When beta′-As2Te3 (P21/m) is calculated with r2SCAN+rVV10, the density is 6.18 g/cm³, the energy above competing phases is 16 meV/atom and the cohesive energy is 2.72 eV/atom. In experiments on As2Te3 (C2/m), the density is 6 g/cm³ (300 K) and the cohesive energy is 2.64 eV per atom (heats of formation).

When 6H-BaRuO3 (P63/mmc) is calculated with r²SCAN, the density is 7.07 g/cm³, the energy above competing phases is -27 meV/atom, the cohesive energy is 5.42 eV/atom and the states at Fermi level is 0.24 per eV per atom.

We ran r2SCAN+rVV10 on Nb5SbSe3 (Cm) and found that its density is 7.86 g/cm³, its energy above competing phases is 48 meV/atom, its cohesive energy is 5.69 eV/atom and its states at Fermi level is 0.43 per eV per atom.

When the barium tin oxide Ba4Sn3O10 (I4/mmm) is calculated with r²SCAN, the density is 6.91 g/cm³, the energy above competing phases is 0 meV/atom and the cohesive energy is 5.25 eV/atom.

When K2Au3Si4O8 (P6/mmm) is calculated with r²SCAN, the density is 4.89 g/cm³, the energy above competing phases is 86 meV/atom, the cohesive energy is 5.33 eV/atom and the states at Fermi level is 0.11 per eV per atom.

When NaZn3GaS5 (P212121) is calculated with r2SCAN+rVV10, the density is 3.80 g/cm³, the energy above competing phases is 41 meV/atom and the cohesive energy is 3.45 eV/atom.

When the Sm-Pt-In compound Sm2Pt2In (P4/mbm) is calculated with r²SCAN, the density is 11.66 g/cm³, the energy above competing phases is 30 meV/atom and the states at Fermi level is 0.59 per eV per atom.

When ordered Mg0.8Cd0.2Te (I-4) is calculated with r2SCAN+rVV10, the density is 4.19 g/cm³, the energy above competing phases is 2 meV/atom and the cohesive energy is 3.04 eV/atom.